compound	system	method	remark	isotropic ²⁹Si hyperfine coupling a [MHz]	axial ²⁹Si hyperfine coupling b (A∥ = a + 2b) [MHz]
4H-SiC	point defect Nb$_{Si}$, 4H polytype, charge -1, spin 1, on the quasi-cubic site of Si, about C3v symmetry, nucleus: Si with 4 C at 1.83 to 1.90 Å, 3.13 Å from the atom with the most spin, mean of 6 alike	r2SCAN on HSE06 geometries	the isotropic part lacks core polarization	-25.4	-1.15
diamond cubic Si	Sn$_{Si}$–Te$_{Si}$ complex, charge +1, spin 1/2, about C3v symmetry, nucleus: Si with 4 Si at 2.35 to 2.36 Å, 3.62 Å from the atom with the most spin, mean of 6 alike	DD-PBE0 on HSE06 geometries	probably depends on the cell's size; the isotropic part lacks core polarization	-9.07	-0.42